silver zinc fluoride Ag2ZnF8 (P4/mcc); DFT-r2SCAN; electron DOS effective mass 2.6 m_e; effective DOS N_c (T = 300 K) 1e+20 per cm³; splitting between the lowest and second-lowest conduction bands 0.00 eV; m_h* 2.8 m_e; valence band DOS mass 5.2 m_e; effective density of states for holes at T = 300 K 3e+20 per cm³
weberite-type Na2NiCrF7; r2SCAN+U; electron DOS effective mass 5.6 m_e; effective DOS N_c (T = 300 K) 3.3e+20 per cm³; energy of the next same-spin conduction band above the lowest conduction band 0.00 eV; energy separation to the opposite-spin conduction band minimum 0.91 eV; m_h* 25 m_e; valence band DOS mass 20 m_e
sodium lanthanum scandium telluride Na2LaScTe4 (P2/m); r2SCAN+rVV10; electron DOS effective mass 1.3 m_e; effective DOS N_c (T = 300 K) 3.5e+19 per cm³; splitting between the lowest and second-lowest conduction bands 0.05 eV; m_h* 0.59 m_e; valence band DOS mass 0.84 m_e; effective density of states for holes at T = 300 K 1.9e+19 per cm³
Ag2GeF8 (C2/m); r2SCAN+rVV10; electron DOS effective mass 6.2 m_e; effective DOS N_c (T = 300 K) 3.9e+20 per cm³; energy of the next same-spin conduction band above the lowest conduction band 0.07 eV; m_h* 2.9 m_e; valence band DOS mass 6.9 m_e; effective density of states for holes at T = 300 K 4.5e+20 per cm³
magnesium iron tin oxide Mg30FeSnO32 (P4/mmm); r2SCAN+U; electron DOS effective mass 1.7 m_e; effective DOS N_c (T = 300 K) 5.5e+19 per cm³; energy of the next same-spin conduction band above the lowest conduction band 0.00 eV; m_h* 3.0 m_e; valence band DOS mass 5.6 m_e; effective density of states for holes at T = 300 K 3.3e+20 per cm³
Cs2NaNbOF5 (I4mm); DFT-r2SCAN; electron DOS effective mass 13 m_e; effective DOS N_c (T = 300 K) 1.2e+21 per cm³; energy of the next same-spin conduction band above the lowest conduction band 0.00 eV; valence band DOS mass 31 m_e; effective density of states for holes at T = 300 K 4.3e+21 per cm³
strontium silver aluminum fluoride SrAgAlF6 (P-31c); DFT-r2SCAN; electron DOS effective mass 0.60 m_e; effective DOS N_c (T = 300 K) 1.2e+19 per cm³; splitting between the lowest and second-lowest conduction bands 1.13 eV; valence band DOS mass 44 m_e; effective density of states for holes at T = 300 K 7.4e+21 per cm³; splitting of the top two valence bands 0.00 eV
Cs3Ce2ScTe6 (C2/m); r2SCAN+rVV10; electron DOS effective mass 2.7 m_e; effective DOS N_c (T = 300 K) 1.1e+20 per cm³; energy of the next same-spin conduction band above the lowest conduction band 0.02 eV; valence band DOS mass 28 m_e; effective density of states for holes at T = 300 K 3.8e+21 per cm³; energy separation to the next valence band of the same spin 0.74 eV
Mn2AtBr3 (P-3m1); r2SCAN+U+rVV10; electron DOS effective mass 2.0 m_e; effective DOS N_c (T = 300 K) 7.3e+19 per cm³; energy of the next same-spin conduction band above the lowest conduction band 0.06 eV; m_h* 1.5 m_e; valence band DOS mass 3.0 m_e; effective density of states for holes at T = 300 K 1.3e+20 per cm³
Zn3(HPO4)(SeO3)2·H2O (P-1); DFT-r2SCAN; electron DOS effective mass 4.2 m_e; effective DOS N_c (T = 300 K) 2.1e+20 per cm³; splitting between the lowest and second-lowest conduction bands 0.07 eV; m_h* 2.7 m_e; valence band DOS mass 3.6 m_e; effective density of states for holes at T = 300 K 1.7e+20 per cm³
ordered Ba1.75Sr1.25WN4 (P21); DFT-r2SCAN; electron DOS effective mass 1.7 m_e; effective DOS N_c (T = 300 K) 5.5e+19 per cm³; splitting between the lowest and second-lowest conduction bands 0.07 eV; m_h* 6.8 m_e; valence band DOS mass 6.3 m_e; effective density of states for holes at T = 300 K 3.9e+20 per cm³
thallium niobium vanadium chloride Tl2Nb6VCl18 (R-3); r2SCAN+U; electron DOS effective mass 16 m_e; effective DOS N_c (T = 300 K) 1.6e+21 per cm³; energy of the next same-spin conduction band above the lowest conduction band 0.00 eV; energy separation to the opposite-spin conduction band minimum 0.00 eV; m_h* 1.1 m_e; valence band DOS mass 1.0 m_e
C16H16N6O8 (C2); r2SCAN+rVV10; electron DOS effective mass 2.4 m_e; effective DOS N_c (T = 300 K) 9.3e+19 per cm³; splitting between the lowest and second-lowest conduction bands 0.27 eV; m_h* 2.9 m_e; valence band DOS mass 3.7 m_e; effective density of states for holes at T = 300 K 1.8e+20 per cm³
C18H10CrO5 (P-1); r2SCAN+rVV10; electron DOS effective mass 4.1 m_e; effective DOS N_c (T = 300 K) 2.1e+20 per cm³; splitting between the lowest and second-lowest conduction bands 0.25 eV; valence band DOS mass 19 m_e; effective density of states for holes at T = 300 K 2.1e+21 per cm³; splitting of the top two valence bands 0.02 eV
K2TiBr4F2 (C2/m); r2SCAN+rVV10; electron DOS effective mass 7.5 m_e; effective DOS N_c (T = 300 K) 5.1e+20 per cm³; splitting between the lowest and second-lowest conduction bands 0.65 eV; m_h* 1.4 m_e; valence band DOS mass 1.7 m_e; effective density of states for holes at T = 300 K 5.5e+19 per cm³
YCuOS (P4/nmm); DFT-r2SCAN; electron DOS effective mass 0.39 m_e; effective DOS N_c (T = 300 K) 6.1e+18 per cm³; splitting between the lowest and second-lowest conduction bands 0.48 eV; m_h* 1.3 m_e; valence band DOS mass 2.9 m_e; effective density of states for holes at T = 300 K 1.2e+20 per cm³